Computed values

Rb2SBr3I3 (space group R3m) by PBEsol → calculated widest DOS gap near the Fermi level EF 0.621 eV, calculated ε(lowest unoccupied) − ε(highest occupied) 0.621 eV
MoGeSi (space group Cmcm) by WC (remark: doubtful) → electronic density of states near the Fermi level (within about 0.2 eV) 0.144 states/eV per atom
Ge3Si3N8 (space group C2), neutral point defect V_N (site 4 of 4), 28-atom simulation cell by HSE06 → calculated widest DOS gap near the Fermi level EF 1.195 eV, calculated ε(lowest unoccupied) − ε(highest occupied) 0.832 eV, net spin magnetisation per cell 0.998 μ_B, maximum local spin moment 0.244 μ_B
AgP2BiS6, Si substituting for P (site 1 of 2) in a sheet, 1 in 6 by HSE06 → calculated widest DOS gap near the Fermi level EF 2.222 eV, calculated ε(lowest unoccupied) − ε(highest occupied) 0.389 eV, maximum local spin moment 0.060 μ_B